First-principles data

| Compound | Symmetry | System | Functional | Mean nearest-neighbour (NN) spacing [Å] | Film thickness (nucleus to nucleus) [Å] | Closest atom–atom distance [Å] |
|---|---|---|---|---|---|---|
| CaAu3Sn3 | P21/m | (010) surface, 4.7 Å film | r²SCAN | 2.772 | 3.630 | 2.725 |
| rhombohedral MgZr2N(11-20) | R3m, #160 | slab thickness = 8.2 Å | r²SCAN | 2.390 | 6.558 | 2.074 |
| monoclinic Y2Cu2O5(100) | C2/m, #12 | slab thickness = 11.5 Å | r²SCAN | 1.970 | 9.895 | 1.865 |
| orthorhombic FeGaGe(010) | Fddd, #70 | slab thickness = 4.3 Å | r²SCAN | 2.426 | 3.054 | 2.346 |